Calculated properties

Within r²SCAN+rVV10, SbSe2H (Pnma, #62) is found to have a H quadrupolar coupling constant CQ (absolute value) of 0.114 MHz and a highest ν_NQR(H) of 0.086 MHz.